First-principles data

* wurtzite GaN [P63mc], Mn on Ga's site next to a vacancy of Ga, charge -2, spin 3/2, about Cs symmetry, nucleus: Ga with 4 N at 1.85 to 1.98 Å, 3.17 Å from the atom with the most spin, mean of 2 alike: HSE06 (remark: may be spin-contaminated) quadrupole coupling eQVzz/h of ⁶⁹Ga -31.8 MHz, field-gradient asymmetry η 0.04, net spin on the atom (in its Voronoi cell) 0.010 electrons, net s spin on the atom (in its PAW sphere) 0.004 electrons, net p spin on the atom (in its PAW sphere) 0.006 electrons, net d spin on the atom (in its PAW sphere) 0.001 electrons